DFT results

crystal & symmetry & system & method & remark & result \\
\hline
zinc-blende gallium arsenide & - & arsenic–tellurium defect pair (As(Ga)–Te(As)), ground-state configuration in each charge state & HSE06 hybrid DFT & - & V_rel (q = +1, EF = VBM) 15.6 Å³; relaxation volume of the defect with charge +1, electron chemical potential at the CBM 34.4 Å³; change in formation energy per unit tensile biaxial strain in the (001) plane for charge state +1 with the Fermi level at the valence band maximum -81 meV/%; rate of change of the formation energy with uniaxial-stress tensile strain along [110], q = +1, Fermi energy at the valence band edge, lowest value over orientations -55 meV/%; max ∂E_form/∂ε for [110] uniaxial stress, tension positive, maximum taken over orientations, charge state q = +1, εF = VBM -24 meV/% \\
α-aluminum oxide & #167 & calcium–fluorine defect pair (Ca(Al)–F(O)), ground-state configuration in each charge state & r2SCAN meta-GGA & not checked against measurements & V_rel (q = +1, EF = VBM) 13.2 Å³; relaxation volume of the defect with charge +1, electron chemical potential at the CBM 21.1 Å³ \\
HfO2 & Pca21 & Si on Hf's site next to Ta on Hf's site, in its lowest form at each charge & DD-r2SCAN & not checked against measurements & V_rel (q = -2, EF = VBM) 6.3 Å³; relaxation volume of the defect with charge -2, electron chemical potential at the CBM 2.7 Å³ \\